DFT-r2SCAN predicts that the (100) surface of CuZn<sub>2</sub>GaTe<sub>4</sub> (No. 31) has a surface energy γ of 0.30 J m-2.

a search for surface states (r2SCAN) gives GaAl<sub>3</sub>O<sub>6</sub> (No. 2) a computed total in-gap energy width of surface states of 0.23 eV, a computed energy by which filled surface states extend into the bandgap of 0.00 eV and a computed band gap narrowing due to unoccupied surface states of 0.23 eV.

r2SCAN+rVV10 predicts that Hf<sub>5</sub>Te<sub>2</sub> (No. 139) has a total magnetic moment per atom of 0.00 μB/atom.

derived from HSE06, and from the study of doping limits (r2SCAN+rVV10, against HSE06's band edges) gives In<sub>8</sub>Al<sub>8</sub>Se<sub>7</sub>S<sub>9</sub> (No. 2) a separation of the n-type and p-type Fermi-level pinning energies of 0.82 eV.